Calculated properties

DFT-PBEsol gives chromium-site iron in a sheet of chromium(III) oxychloride (1 of 8 replaced) (remark: doubtful) a work function of 5.7 eV.

BLYP predicts that a film with its surfaces parallel to the (0001) planes of elemental silver (thickness of about 12 Å, with substitution of the outermost Ag by Al) has a work function of 3.5 eV.